Calculated properties

[RS-DDH] AlSCl [P2_1/m], neutral S antisite on the Cl site (S_{Cl}), 48-atom supercell: calculated E_LUMO − E_HOMO = 3.207 eV, M_tot per cell = 1 μB, maximum atom-resolved spin moment = 0.561 μB
[N12-SX] BaSrBi2NiTe2O12 [R3]: maximum atom-resolved spin moment = 1.738 μB
[r2SCAN] Cu2AgTaSSe3 [Cm]: mean atomic volume = 24 Å^3/atom
[HSE06] ordered Mg0.5Cd0.5S0.5Se0.5 [P4/mmm]: calculated band gap = 0.5 eV
[MS-B86bl] CoNi2Te2(110) surface [Ibam], 10.3 Å thick: work function Φ = 4.3 eV
[HSE06] Ti2Si [P-62m], (10-10) surface, 5.9 Å film (remark: doubtful: it includes the strain energy of another functional's geometry): surface energy = 2.7 J/m^2
[HSE06] Fe4ZnGa(110) surface [C2/m], 10.5 Å thick: mean density of states in a window of roughly ±0.2 eV centred on E_F = 0.257 states/eV per atom, spin polarization ratio near the Fermi energy = -12.69 %
[HSE12s] Ti2TaBi, (110) film, about 12 Å thick, with Sb for the outermost Bi: calculated band gap = 0.0 eV
[HSE06] Y2PdGe(010) surface [Amm2], 5.8 Å thick: mean density of states in a window of roughly ±0.2 eV centred on E_F = 0.730 states/eV per atom
[HSE06] La4PtSeS2 [P2/m], Se-site P (P_{Se}), site fraction 1/4: mean density of states in a window of roughly ±0.4 eV centred on E_F = 0.505 states/eV per atom
[PBEsol] CaPt2O4 [P4_2/mmc], Pt-site Cu (Cu_{Pt}), site fraction 1/8: mean density of states in a window of roughly ±0.4 eV centred on E_F = 0.605 states/eV per atom
[r2SCAN] Ti2TaW2Mo4 [C2/m], (100) surface, 6.4 Å film: mean density of states in a window of roughly ±0.2 eV centred on E_F = 0.884 states/eV per atom
[PBEsol] TiTaO4, (010)-oriented film, film thickness ~11 Å, plane indexed on the ordered lattice, S replacing the outermost O atoms: mean density of states in a window of roughly ±0.2 eV centred on E_F = 0.414 states/eV per atom, spin polarization ratio near the Fermi energy = 84.94 %, maximum atom-resolved spin moment = 0.593 μB
[optB88-vdW] Zr4PtCu [P4/mmm], (110) surface, 9.3 Å film: work function Φ = 4.1 eV
[optPBE-vdW] Hf3Zr2S8Te2 [Cm], sheet, 2 layers: electron affinity (EA) = 5.2 eV
[LDA+U] Zn7S2Te5 [R3m]: calculated widest band gap in the vicinity of the Fermi level = 0.374 eV, calculated E_LUMO − E_HOMO = 0.374 eV